DFT results

terbium iridium germanide TbIr2Ge2 (space group P4/nmm, #129) | r2SCAN meta-GGA | V/N: 17.7 Å^3/atom
K2Ru(SO4)2·6H2O (space group P21/c, #14) | r2SCAN meta-GGA | V/N: 10.4 Å^3/atom
Ti4PtIn intermetallic (space group C2/m, #12) | r2SCAN meta-GGA | V/N: 17.1 Å^3/atom
rubidium manganese fluoride Rb3MnF5 (space group I4/mcm, #140) | r²SCAN+U | V/N: 19.5 Å^3/atom